Compound & System & Functional & Remark & Barrier height ΔE‡ [eV] & Activation barrier for the reverse reaction, starting from the adsorbed products [eV] \\
\hline
hydroxylated m-HfO$_{2}$(001) (7.6 bridging OH nm⁻²) & reaction O-H* + O-InMe2* → (O)2InMe* + CH4 (later ligand exchange; following O-H* + InMe3 → O-InMe2* + CH4; the grafted In is bonded to two O of the surface), simulation cell of area 1.06 nm² & r2SCAN+rVV10 & this method missed its lab check on barriers & 1.15 & 1.41 \\